Computed values

crystal & space group & theory & formation energy from the elements [eV/atom] \\
\hline
Sc$_5$Se$_4$ & R$\bar{3}$m, No. 166 & DFT (PBEsol) & -1.47 \\